Q: What does LDA give for trigonal IrCuAl (P3m1, trigonal) (remark: doubtful: it includes the strain energy of another functional's geometry)?
A: The heat of formation is -0.19 eV/atom.

Task: estimate the SevenNet-l3i5 (machine-learned potential) result for tetragonal IrCu7 (P4/mmm, tetragonal).
Answer: heat of formation 0.10 eV/atom

Q: What does TPSS give for NiCoSi2 (P4/mmm)?
A: The heat of formation is -0.44 eV/atom.

Task: estimate the r2SCAN+SOC result for L12 AuCu3.
Answer: heat of formation -0.05 eV/atom
In the lab, AuCu3 (Pm-3m) shows a formation enthalpy of -26.8 kJ/mol (L12).

Q: What does SevenNet-l3i5 (machine-learned potential) give for SiO2 (Ama2)?
A: The heat of formation is -2.80 eV/atom.
As measured, SiO2 (α-quartz, P3121) has a formation enthalpy of -911 kJ/mol, or -3.15 eV/atom (298 K).

Q: What does LDA give for NiAs-type CrSe (P63/mmc) (remark: not the ground state; doubtful: it includes the strain energy of another functional's geometry)?
A: The heat of formation is -0.18 eV/atom.

Q: What does PET-OMat-S (machine-learned potential) give for MgSnAs2 (Ima2) (remark: doubtful: it relaxed to a cell whose proportions differ from the given one's by over 8%)?
A: The heat of formation is -0.08 eV/atom.

Task: estimate the r²SCAN result for Cu3Zn (Pmmm) (remark: doubtful: it includes the strain energy of another functional's geometry).
Answer: heat of formation -0.05 eV/atom
When Cu3Zn (phase not stated) is measured, the formation enthalpy is -30.1 kJ/mol (298 K).

Q: What does MACE-MPA-0 (machine-learned potential) give for orthorhombic SnGe7 (Pmm2, orthorhombic)?
A: The heat of formation is 0.03 eV/atom.

Q: What does PET-MAD-S 1.6 (machine-learned potential) give for trigonal CdHgTe2 (P3m1, trigonal) (P3m1-type order, 38% pairs of dissimilar atoms)?
A: The heat of formation is -0.39 eV/atom.

Task: estimate the r2SCAN+rVV10 result for trigonal Pb6C5Ge (P3m1, trigonal).
Answer: heat of formation 1.28 eV/atom

Q: What does r2SCAN+rVV10 give for trigonal Pb2SiGe3 (P3m1, trigonal) (remark: doubtful: it includes the strain energy of another functional's geometry)?
A: The heat of formation is 0.25 eV/atom.